DFT results

According to r²SCAN, phosphorus grain-boundary diffusion along the CSL Σ5 (310)[001] symmetric tilt boundary in face-centred cubic rhodium (remark: this method missed its lab check) has a ΔE$_{sub}$ of P relative to the most stable P state there of 0.39 eV, an energy of the P_Rh–V_Rh pair relative to the most stable P state there of 1.21 eV and a ΔE of the P interstitial or interstitialcy vs. the most stable P configuration there of 0.00 eV.